First-principles data

GeH<sub>3</sub>-H oxidation at the Ge-H bond (oxidant: H<sub>2</sub>O<sub>2</sub>, solvent: water), microsolvated by 3 additional waters, 1 mol/L etchant, concerted oxidation by DLPNO-CCSD(T)/CBS//B3LYP-D4 plus ωB97M-V/SMD solvation (remark: this method missed its lab check; B3LYP-D4 and ωB97M-V disagree, so the saddle may be misplaced; ωB97M-V's barriers for Ge and SiGe are far above those from measured etch rates) → ΔG‡(25 °C, largest rise from reactants or any earlier minimum) 139.3 kJ/mol, per-bond log10 TST rate (rate in s⁻¹) for 1 M etchant at T = 25 °C -11.6
aqueous cleavage of the Si-O bond of Si(OH)3-OAl(OH)3⁻ (a cluster model of a silicate of Al) by water, model with 3 extra explicit waters, reacting associatively in pure water by ωB97M-V/C-PCM//B3LYP-D4 (remark: this method missed its lab check; the metal has fewer neighbors than in many solids, so may react far more easily than its film; the metal may hold too few waters; forms with a further bridge, which can be much lower, were left out) → ΔG‡(25 °C, largest rise from reactants or any earlier minimum) 114.9 kJ/mol, log10 of the Eyring rate constant per bond (s⁻¹) in pure water at 25 °C -7.3
hydrolytic Si–N scission by the acid H<sub>3</sub>O⁺(aq) in a Si(NH<sub>2</sub>)F<sub>2</sub>-NH<sub>2</sub> cluster representing silicon nitride, associative pathway, second alternative to the lowest one located, 3 additional explicit waters, etchant concentration 1 mol/L by PBE0-D3(BJ)/SMD//B3LYP-D4 (remark: this method missed its lab check; ωB97M-V's Si-N barriers are far below those from measured etch rates) → ΔG‡(25 °C, largest rise from reactants or any earlier minimum) 66.8 kJ/mol
aqueous cleavage of the Si-O bond of Si(CH2Cl)(OH)2-OSiH3 (a cluster model of a low-k film or a silane's monolayer) by water (helped by H3PO4), 3 additional explicit water molecules, 1 M etchant, associative mechanism by LC-ωPBE-D3(BJ)/SMD//B3LYP-D4 (remark: this method missed its lab check) → ΔG‡(25 °C, largest rise from reactants or any earlier minimum) 88.2 kJ/mol, per-bond log10 TST rate (rate in s⁻¹) for 1 M etchant at T = 25 °C -2.7
reaction in which H<sub>2</sub>O<sub>2</sub> oxidizes the Si-Si bond of the silicon model cluster SiH<sub>2</sub>(OH)-Si(OH)<sub>3</sub> in water, extra explicit H2O: 3, etchant: 1 mol/L, reaction type: multistep oxidation by LC-ωPBE-D3(BJ)/SMD//B3LYP-D4 (remark: this method missed its lab check) → ΔG‡(25 °C, largest rise from reactants or any earlier minimum) 102.7 kJ/mol, per-bond log10 TST rate (rate in s⁻¹) for 1 M etchant at T = 25 °C -5.2
aqueous cleavage of the Si-Cl bond of Si(OSiH3)(OH)2-Cl (a cluster model of SiO2 with leftover Cl) by acid hydrolysis with H3O⁺, 3 additional explicit water molecules, 1 M etchant, associative mechanism by PBE0-D3(BJ)/SMD//B3LYP-D4 (remark: this method missed its lab check; probably too high, as the hydronium must stay beside the bond) → ΔG‡(25 °C, largest rise from reactants or any earlier minimum) 61.8 kJ/mol, per-bond log10 TST rate (rate in s⁻¹) for 1 M etchant at T = 25 °C 2.0
the aqueous cleavage of the Sn-N bond of Sn(OH)3-NHSn(OH)3 (a cluster model of the oxidised surface of a nitride of Sn) by HF2⁻, 3 further explicit waters, etchant at 1 mol/L, a path on which the metal first binds the new group by PBE0-D3(BJ)/SMD//B3LYP-D4 (remark: this method missed its lab check; the metal has fewer neighbors than in many solids, so may react far more easily than its film; the metal may hold too few waters; ωB97M-V's barriers on metals are below measured ones; forms with a further bridge, which can be much lower, were left out) → ΔG‡(25 °C, largest rise from reactants or any earlier minimum) 58.0 kJ/mol, per-bond log10 TST rate (rate in s⁻¹) for 1 M etchant at T = 25 °C 2.6
aqueous-phase scission of the silicon–oxygen bond in Si(OH)<sub>3</sub>-OSi(OH)<sub>3</sub> (a molecular model for SiO<sub>2</sub>) by the OH⁻ ion, 3 additional explicit water molecules, 1 M etchant, associative mechanism by ωB97M-V/SMD//B3LYP-D4 (remark: this method missed its lab check) → ΔG‡(25 °C, largest rise from reactants or any earlier minimum) 43.6 kJ/mol, per-bond log10 TST rate (rate in s⁻¹) for 1 M etchant at T = 25 °C 5.2
nucleophilic cleavage of the Si–Si bond by HO<sub>2</sub>⁻(aq) (O–O intact) in the silicon model cluster Si(SiH<sub>3</sub>)(OH)<sub>2</sub>-SiH<sub>3</sub>, 3 additional explicit water molecules, 1 M etchant, associative pathway, not the lowest path found by r2SCAN-D4/SMD//B3LYP-D4 (remark: this method missed its lab check) → ΔG‡(25 °C, largest rise from reactants or any earlier minimum) 39.5 kJ/mol
the aqueous cleavage of the Zn-O bond of Zn(OH)(H2O)2-OZn(OH)(H2O)2 (a cluster model of an oxide of In, Ga, Zn or Sn, such as IGZO or ITO) by Cl⁻, 3 further explicit waters, etchant at 1 mol/L, a path on which the metal first binds the new group by PBE0-D3(BJ)/SMD//B3LYP-D4 (remark: this method missed its lab check; the metal has fewer neighbors than in many solids, so may react far more easily than its film; the metal may hold too few waters; ωB97M-V's barriers on metals are below measured ones; forms with a further bridge, which can be much lower, were left out) → ΔG‡(25 °C, largest rise from reactants or any earlier minimum) 42.3 kJ/mol, per-bond log10 TST rate (rate in s⁻¹) for 1 M etchant at T = 25 °C 5.4
hydrolytic ring opening of the silicon nitride model cluster Si(OH)<sub>2</sub>NH(SiH<sub>2</sub>NH)<sub>2</sub> at the Si–N bond of Si(OH)<sub>2</sub>-NH with H<sub>3</sub>PO<sub>4</sub> assistance in aqueous solution, 3 additional explicit water molecules, 1 M etchant, associative mechanism by LC-ωPBE-D3(BJ)/SMD//B3LYP-D4 (remark: this method missed its lab check; ωB97M-V's Si-N barriers are far below those from measured etch rates) → ΔG‡(25 °C, largest rise from reactants or any earlier minimum) 38.1 kJ/mol, per-bond log10 TST rate (rate in s⁻¹) for 1 M etchant at T = 25 °C 6.1
Si nitride Si-N bond cleavage by H<sub>2</sub>F<sub>3</sub>⁻ (Si(OH)<sub>3</sub>-NHSiH<sub>3</sub> cluster, aqueous phase), 3 additional explicit water molecules, 1 M etchant, associative mechanism by LC-ωPBE-D3(BJ)/SMD//B3LYP-D4 (remark: this method missed its lab check; ωB97M-V's Si-N barriers are far below those from measured etch rates) → ΔG‡(25 °C, largest rise from reactants or any earlier minimum) 58.0 kJ/mol, per-bond log10 TST rate (rate in s⁻¹) for 1 M etchant at T = 25 °C 2.6
aqueous oxidation of the Si-H bond of SiH-H on an edge of a ten-atom cage cut from silicon and capped with H, as on a (100) face (a cluster model of silicon) by peracetic acid, extra explicit H2O: 3, etchant: 1 mol/L, reaction type: multistep oxidation by LC-ωPBE-D3(BJ)/SMD//B3LYP-D4 (remark: this method missed its lab check) → ΔG‡(25 °C, largest rise from reactants or any earlier minimum) 155.3 kJ/mol, per-bond log10 TST rate (rate in s⁻¹) for 1 M etchant at T = 25 °C -14.4
Al–Sb bond oxidation in Al(OH)<sub>2</sub>(H<sub>2</sub>O)-SbH<sub>2</sub> (AlSb cluster model) by aqueous H<sub>2</sub>O<sub>2</sub>, 1 M etchant, 3 extra explicit solvent waters, competing path to the lowest found, oxidation in multiple steps by LC-ωPBE-D3(BJ)/SMD//B3LYP-D4 (remark: this method missed its lab check; the metal has fewer neighbors than in many solids, so may react far more easily than its film; the metal may hold too few waters; ωB97M-V's barriers on metals are below measured ones) → ΔG‡(25 °C, largest rise from reactants or any earlier minimum) 84.7 kJ/mol
the aqueous cleavage of the Si-C bond of Si(CH3)2(OH)-CH3 (a cluster model of a low-k organosilicate) by acid hydrolysis with H3O⁺, 3 further explicit waters, etchant at 1 mol/L, an alternative to the lowest path found, direct path with no adduct by ωB97M-V/SMD//B3LYP-D4 (remark: this method missed its lab check; probably too high, as the hydronium must stay beside the bond) → ΔG‡(25 °C, largest rise from reactants or any earlier minimum) 164.7 kJ/mol
wet-etch step in which aqueous HF and H<sub>3</sub>O⁺ together break the Si-O bond of the SiGe oxide model SiF<sub>3</sub>-OGe(OH)<sub>3</sub>, explicit solvation by 3 extra waters, 1 molar etchant in preassociated form, associative channel by ωB97M-V/C-PCM//B3LYP-D4 (remark: this method missed its lab check) → ΔG‡(25 °C, largest rise from reactants or any earlier minimum) 59.6 kJ/mol, log₁₀(k<sub>TST</sub>/s⁻¹) per bond (25 °C, [preassociated etchant] = 1 M) 2.3
the aqueous cleavage of the Si-O bond of Si(NHSiH3)(OSiH3)(OH)-OSiH3 (a cluster model of silicon oxynitride) by water (helped by H3PO4), 3 further explicit waters, etchant at 1 mol/L, an alternative to the lowest path found, associative path by ωB97M-V/C-PCM//B3LYP-D4 (remark: this method missed its lab check) → ΔG‡(25 °C, largest rise from reactants or any earlier minimum) 99.2 kJ/mol
aqueous cleavage of the Hf-O bond of Hf(OH)3-OZr(OH)3 (a cluster model of doped or mixed HfO2) by H3PO4, 1 M etchant, 3 extra explicit solvent waters, competing path to the lowest found, bond from metal to incoming group forms first by ωB97M-V/SMD//B3LYP-D4 (remark: this method missed its lab check; the metal has fewer neighbors than in many solids, so may react far more easily than its film; the metal may hold too few waters; ωB97M-V's barriers on metals are below measured ones; forms with a further bridge, which can be much lower, were left out) → ΔG‡(25 °C, largest rise from reactants or any earlier minimum) 90.7 kJ/mol
reaction in which water breaks the Si-F bond of aqueous SiH<sub>3</sub>-F, model with 3 extra explicit waters, reacting associatively in pure water by PBE0-D3(BJ)/SMD//B3LYP-D4 (remark: this method missed its lab check) → ΔG‡(25 °C, largest rise from reactants or any earlier minimum) 56.4 kJ/mol, log10 of the Eyring rate constant per bond (s⁻¹) in pure water at 25 °C 2.9
aqueous cleavage of the Si-O bond of C8H24O4Si4 (SMILES C[Si]1(C)O[Si](C)(C)O[Si:1](C)(C)[O:2][Si](C)(C)O1, between its mapped atoms) by acid hydrolysis with H3O⁺, extra explicit waters: 3, etchant: 1 M, mechanism: direct (no adduct), path: alternative to the lowest found by PBE0-D3(BJ)/SMD//B3LYP-D4 (remark: this method missed its lab check; probably too high, as the hydronium must stay beside the bond) → ΔG‡(25 °C, largest rise from reactants or any earlier minimum) 104.3 kJ/mol
hydrolytic cleavage of the Si–N bond of SiF<sub>2</sub>-NH in the cyclic silicon nitride cluster SiF<sub>2</sub>NH(SiH<sub>2</sub>NH)<sub>2</sub> by aqueous acid (H<sub>3</sub>O⁺), 3 additional explicit water molecules, 1 M etchant, associative pathway, not the lowest path found by r2SCAN-D4/SMD//B3LYP-D4 (remark: this method missed its lab check; rough, as a constrained structure stands in for a saddle; ωB97M-V's Si-N barriers are far below those from measured etch rates) → ΔG‡(25 °C, largest rise from reactants or any earlier minimum) 64.4 kJ/mol
In–As bond oxidation in In(OH)<sub>2</sub>(H<sub>2</sub>O)-AsH<sub>2</sub> (InAs cluster model) by aqueous Cl<sub>2</sub>, extra explicit H2O: 3, etchant: 1 mol/L, reaction type: multistep oxidation by r2SCAN-D4/SMD//B3LYP-D4 (remark: this method missed its lab check; the metal has fewer neighbors than in many solids, so may react far more easily than its film; the metal may hold too few waters; ωB97M-V's barriers on metals are below measured ones) → ΔG‡(25 °C, largest rise from reactants or any earlier minimum) 7.0 kJ/mol, per-bond log10 TST rate (rate in s⁻¹) for 1 M etchant at T = 25 °C 11.6
the aqueous oxidation of the Si-Si bond of Si(SiH3)2(OH)-SiH3 (a cluster model of silicon) by H2O2, 2 further explicit waters, etchant at 1 mol/L, an alternative to the lowest path found, one-step oxidation by ωB97M-V/SMD//B3LYP-D4 (remark: this method missed its lab check) → ΔG‡(25 °C, largest rise from reactants or any earlier minimum) 111.3 kJ/mol
aqueous cleavage of the Si-O bond of Si(OPO(OH)2)(OSiH3)2-OSiH3 (a cluster model of SiO2) by HF2⁻, 3 additional explicit water molecules, 1 M etchant, associative mechanism by ωB97M-V/C-PCM//B3LYP-D4 (remark: this method missed its lab check) → ΔG‡(25 °C, largest rise from reactants or any earlier minimum) 30.2 kJ/mol, per-bond log10 TST rate (rate in s⁻¹) for 1 M etchant at T = 25 °C 7.5
aqueous Si(CH<sub>3</sub>)<sub>3</sub>-NHSiH<sub>3</sub> + HF reaction (Si–N cleavage, SiCN cluster model), 3 additional explicit water molecules, 1 M etchant, associative mechanism by PBE0-D3(BJ)/SMD//B3LYP-D4 (remark: this method missed its lab check; ωB97M-V's Si-N barriers are far below those from measured etch rates) → ΔG‡(25 °C, largest rise from reactants or any earlier minimum) 48.3 kJ/mol, per-bond log10 TST rate (rate in s⁻¹) for 1 M etchant at T = 25 °C 4.3
aqueous cleavage of the Si-Si bond of SiH(OH)-SiH2 in the ring SiH(OH)(SiH2)4 (a cluster model of amorphous silicon) by OH⁻, 3 additional explicit water molecules, 1 M etchant, direct pathway without adduct formation by r2SCAN-D4/SMD//B3LYP-D4 (remark: this method missed its lab check; a lower path may exist) → ΔG‡(25 °C, largest rise from reactants or any earlier minimum) 74.8 kJ/mol, per-bond log10 TST rate (rate in s⁻¹) for 1 M etchant at T = 25 °C -0.3
Si–O bond cleavage in SiH<sub>2</sub>(OH)–OSiH<sub>3</sub> (HSQ cluster model) by H<sub>3</sub>PO<sub>4</sub> in aqueous solution, 3 additional explicit water molecules, 1 M etchant, associative pathway, not the lowest path found by ωB97M-V/C-PCM//B3LYP-D4 (remark: this method missed its lab check) → ΔG‡(25 °C, largest rise from reactants or any earlier minimum) 79.7 kJ/mol
the aqueous cleavage of the Si-Si bond of Si(SiH3)2F-SiH3 (a cluster model of silicon) by water, 3 further explicit waters, in pure water, an alternative to the lowest path found, associative path by PBE0-D3(BJ)/SMD//B3LYP-D4 (remark: this method missed its lab check) → ΔG‡(25 °C, largest rise from reactants or any earlier minimum) 105.9 kJ/mol
the aqueous cleavage of the Si-O bond of Si(OH)3-OSiH3 (a cluster model of SiO2) by NH2OH (by its O), 3 further explicit waters, etchant at 1 mol/L, associative path by ωB97M-V/SMD//B3LYP-D4 (remark: this method missed its lab check) → ΔG‡(25 °C, largest rise from reactants or any earlier minimum) 86.7 kJ/mol, per-bond log10 TST rate (rate in s⁻¹) for 1 M etchant at T = 25 °C -2.4, dilute-limit log k at 25 °C (k = second-order Eyring rate constant per bond in M⁻¹ s⁻¹) -2.4
Si nitride Si-N bond cleavage by HF<sub>2</sub>⁻ (Si(OH)<sub>3</sub>-NHSiF<sub>3</sub> cluster, aqueous phase), 3 additional explicit water molecules, 1 M etchant, associative mechanism by LC-ωPBE-D3(BJ)/SMD//B3LYP-D4 (remark: this method missed its lab check; a lower path may exist; ωB97M-V's Si-N barriers are far below those from measured etch rates) → ΔG‡(25 °C, largest rise from reactants or any earlier minimum) 78.2 kJ/mol, per-bond log10 TST rate (rate in s⁻¹) for 1 M etchant at T = 25 °C -0.9
oxidative attack of aqueous HO<sub>2</sub>⁻ on the Si–Ge bond of the SiH(GeH<sub>3</sub>)(OH)–GeH<sub>3</sub> cluster model of SiGe, extra explicit H2O: 3, etchant: 1 mol/L, reaction type: multistep oxidation by PBE0-D3(BJ)/SMD//B3LYP-D4 (remark: this method missed its lab check; ωB97M-V's barriers for Ge and SiGe are far above those from measured etch rates) → ΔG‡(25 °C, largest rise from reactants or any earlier minimum) 42.3 kJ/mol, per-bond log10 TST rate (rate in s⁻¹) for 1 M etchant at T = 25 °C 5.4
the aqueous cleavage of the Si-N bond of Si(NH2)2F-NHSiH3 (a cluster model of silicon nitride) by HCl, 3 further explicit waters, etchant at 1 mol/L, its parts already together, an alternative to the lowest path found, associative path by DLPNO-CCSD(T)/CBS//B3LYP-D4 plus ωB97M-V/SMD solvation (remark: this method missed its lab check; ωB97M-V's Si-N barriers are far below those from measured etch rates) → ΔG‡(25 °C, largest rise from reactants or any earlier minimum) 117.9 kJ/mol